cobalt (Co) (Fm-3m), B trapped at a vacancy, FM, B coordinated by 12 Co by RPBE => shortest B-Co interatomic distance 2.45 Å, B–vacancy distance (vacancy on the nearest ideal Co site) 0.00 Å